| Compound | Symmetry | Theory | Remark | Effective mass of electrons [m_e] |
|---|---|---|---|---|
| Ag₂SiSe₃ | No. 36 | DFT-PBEsol | - | 0.09 |
| ordered Ba₀.₅Ca₀.₅AgP | No. 164 | r²SCAN-L | - | 0.67 |
| CoSnCl₅F | No. 1 | DFT-r2SCAN | - | 2.66 |
| ordered ZrTa₀.₅Nb₀.₅O₄F | No. 3 | DFT-r2SCAN | doubtful | 1.53 |
| B₆N₂P₂SbAs | No. 1 | r²SCAN-L | - | 0.46 |
| Na₃Ag₂F₄Br | No. 8 | DFT-PBEsol | - | 0.46 |
| CaAg2Te2 | P-3m1 | DFT-PBEsol | - | 0.11 |
| LiHfNO | No. 187 | TASK | - | 0.53 |
| Cs₂KZrOCl₅ | No. 107 | DFT-r2SCAN | doubtful | 2.05 |
| HfSi2C3 | Pmm2 | HLE17 | - | 0.43 |
| ordered Mg₂Sn₀.₅Si₀.₅O₄ | No. 216 | rMS-RPBEl | - | 0.33 |
| ordered Mg₀.₈Zn₀.₂O | No. 71 | DFT-r2SCAN | - | 0.36 |
| Al₄InNPAs₃ | No. 8 | DFT-HSE06 | - | 0.17 |
| ordered Mg₀.₅Hg₀.₅S | No. 8 | DFT (LDA) | - | 0.13 |
| ordered Cd₀.₂₅Hg₀.₂₅Zn₀.₅S | No. 8 | HLE16 | - | 0.25 |
| K2AsF5 | I4mm | DFT-r2SCAN | - | 1.16 |
| SnBr₂I₂ | No. 15 | rVV10 | - | 0.53 |
| Rb₂NaAsBr₂Cl₄ | No. 139 | DFT-r2SCAN | - | 0.54 |
| Ca6GeO8 | Fm-3m | DFT-r2SCAN | - | 0.42 |
| Ba₃SiSe₄O | No. 160 | r²SCAN+D3(BJ)-ATM | - | 0.69 |
| K₃AuSeS | No. 161 | DFT (LDA) | - | 0.42 |
| Na₂ZnO₂ | No. 139 | DFT (LDA) | - | 0.48 |
| As₄O₂S₂TeSe | No. 8 | HSE06+D3(BJ) | - | 0.30 |
| CsKLi4LaAcAs4 | Cm | DFT-PBEsol | doubtful | 0.55 |
| Ag₂CdSiSe₄ | No. 31 | DFT-r2SCAN | - | 0.13 |
| Cd₃Zn₄Se₇ | No. 160 | r²SCAN+rVV10 | - | 0.11 |
| ordered Na₂AuP₀.₅Sb₀.₅ | No. 38 | DFT-PBEsol | doubtful: the gap is so narrow that the bands may be inverted | 0.15 |
| ordered Sr₀.₅Ca₀.₅PbTe₀.₅Se₁.₅ | No. 6 | DFT-r2SCAN | - | 0.24 |
| Ca₂SCl₂ | No. 166 | rev-vdW-DF2 | - | 0.82 |
| CsLi₂AsBr₆ | No. 148 | DFT-PBEsol | - | 0.74 |
| ordered Cd₀.₂Zn₀.₈Se₀.₄Te₀.₆ | No. 160 | DFT-r2SCAN | - | 0.12 |
| Be2CuGaSe4 | I-42m | DFT-r2SCAN | - | 0.44 |